monoclinic AgAlP2Se6 in C2, No. 5
functional: r2SCAN+rVV10
elastic constant (C46): -1.2 GPa